First-principles data

## Mo2(PO4)3 (P1)
r²SCAN+U results
volume: 13.9 Å³ per atom

## MgZn2As2 (P-3m1)
HSE06+D3 results
net magnetic moment: 0.00 μB per atom

## In3VO6 (R-3)
r2SCAN meta-GGA results
remark: the magnetic order is undecided
largest atomic moment: 1.53 μB
magnetisation: 0.00 T
lead of parallel spins over the best other order: 0.0 meV per magnetic atom

## Hf4InN (P2/m)
r2SCAN meta-GGA results
bulk modulus: 137 GPa

## PN5S3F2 (R3m)
a fit to the RPA's screening (on r²SCAN's bands) results
inverse range of the screening: 1.30 Å⁻¹

## Ta5W3 (P4/mmm), (214)-oriented surface
r²SCAN+rVV10 results
surface energy: 3.64 J/m²

## Sr2Ca2In2N (I41/amd), (112)-oriented surface
r2SCAN meta-GGA results
surface energy: 0.71 J/m²

## Ga3GeAs4 (I-42m)
r²SCAN+rVV10 results
volume: 23.3 Å³ per atom

## Nb2Pt3 (Immm)
r²SCAN+rVV10 results
calculated band gap: 0.00 eV

## ScAsTe (P4/nmm)
r²SCANh results
calculated band gap: 0.00 eV

## ScB4 (P4/mbm)
r2SCAN meta-GGA results
shear modulus: 106 GPa
Young's modulus: 266 GPa

## anorpiment (diarsenic trisulfide) (P-1), palladium atom occupying an arsenic lattice site (PdAs)
r²SCAN+rVV10, against HSE06's band edges results
defect's donor level, below the conduction-band bottom: 1.87 eV
defect's acceptor level, above the valence-band top: 0.77 eV
defect's deepest level, from the nearer band edge: 0.77 eV
peak of the defect's emission: 1.39 eV
defect's classical barrier to capture: 1.44 eV